Calculated properties

[HSE06] In₂Ir, (110)-oriented film, thickness: approx. 9 Å: work function = 4.30 eV
[SOGGA] Heusler TiPd2Al (Fm-3m), (110) surface, 10.9 Å film: work function = 4.29 eV
[r2SCAN+rVV10] Ta5Mn4Rh (P4/mmm), (110) surface, 8.5 Å film: work function = 4.73 eV
[GGA-PBEsol] CoPdTiZr, (110)-oriented film, approximately 8 Å thick, indexed in the ordered unit cell, with Ir on the outermost Co sites: work function = 4.06 eV